| crystal | symmetry | case | method | remark | result |
|---|---|---|---|---|---|
| monoclinic HfO2 | P21/c | Nb on Hf's site next to Zr on Hf's site, charge -1, spin 1, about C1 symmetry, nucleus: Hf with 7 O at 2.04 to 2.26 Å, 3.41 Å from the atom with the most spin | HSE | hardly checked against measurements for such a metal; the isotropic part lacks core polarization | principal ¹⁷⁷Hf hyperfine value (smallest in size) 5.40 MHz; principal ¹⁷⁷Hf hyperfine value (middle in size) 5.75 MHz; principal ¹⁷⁷Hf hyperfine value (largest in size) 5.85 MHz |
| bare Cu(100) | - | C atom (in C2H5Zn; bonded to 3 H and C) of the adsorbed product of the step ZnEt2 → ZnEt* + Et*, coverage 0.99 per nm² | r2SCAN+rVV10 | the product may have lower forms | shortest bond length C-H 1.09 Å; longest bond length C-H 1.10 Å; bond length C-C 1.53 Å; height above the adsorbate-free surface's top heavy atom 3.9 Å |